Within r2SCAN, hexagonal Pt3In [#194] is found to have a formation energy from the elements of -0.38 eV/atom.
monoclinic BeP2 [#15] was studied in PBEsol, where its formation energy from the elements equals -0.33 eV/atom.
orthorhombic ordered Ni4Zn1.5Hg1.5Ge [#38] was studied in LAK, where its formation energy from the elements equals 0.21 eV/atom.
cubic ordered Al0.75Ga0.25As [#215] was studied in LDA, where its formation energy from the elements equals -0.43 eV/atom.
Within PBEsol, Pt6Ni5Al [C2/m] is found to have a formation energy from the elements of -0.28 eV/atom.
Mg3Cd2HgTe6 [Cm] was studied in PBEsol, where its formation energy from the elements equals -0.55 eV/atom.
Within BLYP, tetragonal Y5AgIn4 [#123] (remark: doubtful: it includes the strain energy of another functional's geometry) is found to have a formation energy from the elements of -0.42 eV/atom.
Within r2SCAN, rhombohedral ordered CaPtSi0.75Ge0.25 [#146] is found to have a formation energy from the elements of -1.04 eV/atom.